First-principles data

PBE0 predicts that Sn2GeSi5 in R3m has a calculated band gap Eg of 1.01 eV. PBE predicts that S₇SeW₄ in Cm (remark: doubtful) has an electron effective mass of 0.50 m₀. PBEsol gives ZrNb3 in Cmmm (-2.4% biaxial strain in the (001) plane) a cell parameter a of 3.219 Å, a cell length b of 4.664 Å, a c lattice constant of 9.707 Å, a ρ of 8.431 g/cm^3, a mean nearest-neighbor separation of 2.809 Å and a shortest bond length from Zr to its first coordination sphere of 2.833 Å. PBEsol gives GeHf₄O₁₆Si₂Sn in P4̄m2 a cell volume per atom of 11.5 Å^3/atom. PBEsol predicts that HfMnO₆Sr₂ in P4/mmm (at p = 20 GPa) (remark: not the ground state) has a dilatation ΔV/V of -8.841 %. HSE06@PBE predicts that Ag₃P₇Sn in P2₁/m (+3% (001) biaxial strain, out-of-plane dimension fixed) has a calculated minimum vertical band gap of 1.357 eV. r²SCAN+rVV10 gives Ge₅S₂Se₃ in C2/m a cell volume per atom of 20.9 Å^3/atom. PBEsol gives Co₃Ge₂SiZr₃ in P6̄2m a ρ of 7.789 g/cm^3, a mean nearest-neighbor separation of 2.513 Å, a cell parameter a of 6.354 Å, a c lattice constant of 3.803 Å and a Zr-site bond length averaged over the 15 nearest neighbours of 2.963 Å. PBEsol gives C₂InV in R3m (ε_biax = +3% in the (112̄0) plane) an εzz (z normal to the (112̄0) plane) of -2.559 %. PBEsol predicts that Mg7Li in P-6m2 (-0.5% biaxial strain in the (0001) plane) has a cell volume per atom of 21.8 Å^3/atom. PBEsol gives Al₃As₃Ga₂N₂ in Cm an E_f of -0.42 eV/atom. HSEsol+SOC gives AlBi₂Ga in P4̄m2 a calculated band gap Eg of 0.00 eV. WC gives In₃LuO₆ in R3 (remark: doubtful) a mh* (harmonic average over directions) of 2.352 m₀. LDA predicts that NiMoAl10 in P312 has an average DOS within approximately ±0.4 eV of the Fermi level of 0.501 states/eV per atom. LDA predicts that Nb₂NiS₅ in Cmcm (ε_biax = -1.5% in the (010) plane) has a calculated band gap Eg of 0.00 eV. HSE06@PBE predicts that a 2D slab of SSe₃W₂ (isotropic in-plane strain of -1%) has a calculated minimum vertical band gap of 2.146 eV.